Calculated properties

| compound | case | functional | remark | Ge Bader charge (core-hole state, incl. hole charge) [e] |
|---|---|---|---|---|
| Si0.5Ge0.5(100) surface with OH bound to the Si atom and H to the Ge atom of each dimer, on alternating sides of the row | surface Ge atom (bonded to H, Si and Ge, and to Mo of the adsorbate; 1.4 Å below the adsorbate-free surface's top heavy atom) beside reacted MoF6 (split into F5Mo (on Ge) and F (on Si)), coverage 0.82 per nm² | r2SCAN on r2SCAN+rVV10 geometries | one random arrangement of the alloy; other products may be lower; less sure, as electrons probably drifted into a level that the hole pulls down | -0.11 |